{"formula": "Bi2HgTe3", "sg": "P-3m1", "xc": "r²SCAN+rVV10", "density [g/cm³]": 8.37, "energy above competing phases [meV/atom]": 32, "cohesive energy [eV/atom]": 2.42, "states at Fermi level [per eV per atom]": 0.02}
{"formula": "YAcPdSe3", "sg": "Cmcm", "xc": "r²SCAN", "density [g/cm³]": 7.40, "energy above competing phases [meV/atom]": 25, "cohesive energy [eV/atom]": 5.12}
{"formula": "NbNi3B4", "sg": "P63/m", "xc": "GGA-PBE", "density [g/cm³]": 7.14, "energy above competing phases [meV/atom]": 65, "cohesive energy [eV/atom]": 6.17, "states at Fermi level [per eV per atom]": 0.53}
{"formula": "CrCl2", "sg": "R-3", "xc": "r²SCAN+U", "density [g/cm³]": 2.83, "energy above competing phases [meV/atom]": 85, "experimental value": "CrCl2 (Pnnm): density 2.88 g/cm³ (298 K)"}
{"formula": "NbBr4", "sg": "Fdd2", "xc": "r²SCAN+D4", "density [g/cm³]": 4.76, "energy above competing phases [meV/atom]": 74, "experimental value": "NbBr4 (orthorhombic): density 4.77 g/cm³ (X-ray density)"}
{"formula": "LiMgMn2S4", "sg": "P1", "xc": "r²SCAN", "density [g/cm³]": 2.67, "energy above competing phases [meV/atom]": 92, "cohesive energy [eV/atom]": 3.88}
{"formula": "LaCoH3", "sg": "Cmcm", "xc": "GGA-PBEsol", "density [g/cm³]": 6.31, "states at Fermi level [per eV per atom]": 0.04}
{"formula": "(H2O2)(Cl2)2", "sg": "C2", "xc": "r²SCAN+D4", "density [g/cm³]": 2.08}
{"formula": "Ca4FeO5", "sg": "R-3m", "xc": "r²SCAN+U+rVV10", "density [g/cm³]": 3.84}
{"formula": "MgHSCl", "sg": "P63mc", "xc": "r²SCAN+rVV10", "density [g/cm³]": 2.08, "cohesive energy [eV/atom]": 3.43}
{"formula": "molybdenum triiodide", "sg": "P63/mcm", "xc": "r²SCAN+U", "density [g/cm³]": 4.81}
{"formula": "delta-CsPbI3", "sg": "Pnma", "xc": "r²SCAN+rVV10", "density [g/cm³]": 5.39, "energy above competing phases [meV/atom]": -22, "cohesive energy [eV/atom]": 2.84}
{"formula": "TiMoB2", "sg": "Amm2", "xc": "GGA-PBE", "density [g/cm³]": 6.65, "energy above competing phases [meV/atom]": -22, "cohesive energy [eV/atom]": 6.84, "states at Fermi level [per eV per atom]": 0.19}
{"formula": "TiNiGa", "sg": "P63/mmc", "xc": "r²SCAN", "density [g/cm³]": 7.19, "cohesive energy [eV/atom]": 4.61, "states at Fermi level [per eV per atom]": 0.47}
{"formula": "double perovskite barium magnesium tungstate", "xc": "r²SCAN", "density [g/cm³]": 7.21, "energy above competing phases [meV/atom]": -54, "cohesive energy [eV/atom]": 6.08}
{"formula": "Ge2RuI6", "sg": "C2/m", "xc": "r²SCAN+rVV10", "density [g/cm³]": 5.49, "cohesive energy [eV/atom]": 2.86}